Calculated properties

We ran r²SCAN+D4 on ZnHg4SSeTe3 (space group Cm) and found that its energy of formation is -0.29 eV per atom. When orthorhombic Si2Te (space group Cmcm, No. 63) (under an applied pressure of 8 GPa) is calculated with r²SCAN+rVV10, the volume is 22.5 Å³ per atom. When cubic Al3Pt (space group Pm-3m, No. 221) is calculated with mBEEF, the energy of formation is -0.58 eV per atom. When monoclinic CuAuCs4As2 (space group C2/m, No. 12) (under an applied pressure of 4 GPa) is calculated with DFT (PBEsol), the lowest optical phonon at the zone centre (negative if imaginary) is 49.82 cm⁻¹.